{"compound": "a-InGaZnO (In:Ga:Zn = 1:1:2)", "system": "nearest metal to an H on metal at an O vacancy holding one H (charge +1)", "method": "r²SCAN", "remark": "such values missed their lab check; a learned potential made the glass; some sites include a lasting rearrangement of the glass", "mean absolute ⁶⁷Zn NQCC (C_Q) across 12 sites where that atom is Zn [MHz]": 23.0, "12-site minimum of the magnitude of C_Q = eQV_zz/h for Zn-67 where the atom in question is Zn [MHz]": 12.8, "greatest magnitude of C_Q = e²qQ/h for ⁶⁷Zn among 12 sites where the species is Zn [MHz]": 40.1, "1σ width of the distribution of zinc-67 quadrupolar coupling (C_Q) magnitudes over 12 Zn sites [MHz]": 7.2, "mean absolute ⁷¹Ga quadrupolar coupling constant C_Q over 9 sites where that atom is Ga [MHz]": 12.7, "smallest magnitude of the ⁷¹Ga quadrupole coupling constant C_Q over 9 sites where the metal is Ga [MHz]": 6.4}
{"compound": "silicon dangling bond back-bonded to three oxygen atoms near the interface of SiO2 with Si(001)", "system": "3.1 Å into the amorphous SiO2 from interface 1, total charge 0, reaction: Si• + NH3 → Si-NH2 + H", "method": "r²SCAN", "remark": "one path at one site in one model; the bonds that change differ from those named; not checked against measurements", "saddle-point energy relative to the neutral dangling bond and NH3 at infinite separation [eV]": -0.15}